Computed values

Calculations on Ta5Mn4Co (P4/mmm) with PBEsol yield a heat of formation of -0.24 eV atom⁻¹. With CHGNet 0.3.0 (machine-learned potential), we obtain for Ru3Ni (Pmm2) (+0.75% biaxial strain in the (001) plane) an energy relative to the unstrained structure of 1.220 meV per atom and a ⟨σ_∥⟩ (tension positive) of 1.961 GPa.